DFT results

Within LDA, SiCl3 (space group R-3, rhombohedral) is found to have a calculated minimum vertical band gap of 4.773 eV.